[r2SCAN+rVV10] 3-atom Rh cluster on β-Si3N4(0001) with 6.0 Si-H and 6.0 NH per nm², minimum-energy geometry found, adsorbate–surface reaction allowed (remark: it reacts with the surface, and a lower structure may well be missing): shortest Rh-Rh bond length in the cluster = 2.55 Å, d_min(H_surf) = 1.59 Å, cluster net charge from Bader analysis = -1.06 e, net spin magnetization of the cluster by Hirshfeld partitioning = 0.9 μ_B, adhesion energy from a single-point free-cluster reference at the supported geometry (positive if bound) = 6.95 eV